Crystal	Method	Result
protonolysis reaction InCl2F(g) + HF(g) → InClF2(g) + HCl(g)	ωB97X-D3(BJ)	internuclear separation of the reacting In–Cl bond in the first reactant 2.28 angstrom; Mayer bond order in reactant 1 of the In–Cl bond involved in the reaction 1.07; atomic charge of In in the first reactant from Hirshfeld population analysis 0.77 e; d(H–F) of the reacting bond in the second reactant 0.93 angstrom; Mayer bond order of the reacting H-F bond in the second reactant 0.97
the gas-phase protolysis InCl3 + (CH3)3CNH2 → In((CH3)3CNH)Cl2 + HCl	ωB97X-D3(BJ)	internuclear separation of the reacting In–Cl bond in the first reactant 2.28 angstrom; Mayer bond order in reactant 1 of the In–Cl bond involved in the reaction 1.06; atomic charge of In in the first reactant from Hirshfeld population analysis 0.67 e; d(H–N) of the reacting bond in the second reactant 1.02 angstrom; Mayer bond order of the reacting H-N bond in the second reactant 0.99